Computed values

## Pd 6-mer on clean Si(100) reconstructed p(2×2) with buckled dimers
r2SCAN+rVV10 results
remark: this method missed its lab check; reactions weren't searched for, so a lower one may exist
energy of a form that breaks surface bonds, relative to the lowest intact form: -0.95 eV

## supported Re_2 cluster on 1L PtSe2 (1T polytype)
r2SCAN+rVV10 results
remark: this method missed its lab check; reactions weren't searched for, so a lower one may exist
energy of a form that breaks surface bonds, relative to the lowest intact form: -4.67 eV

## cluster of 3 Nb atoms on the clean β-Si3N4(0001) surface
r2SCAN+rVV10 results
remark: the surface is metastable, as it has a lower form; this method missed its lab check; reactions weren't searched for, so a lower one may exist
energy of a form that breaks surface bonds, relative to the lowest intact form: 0.06 eV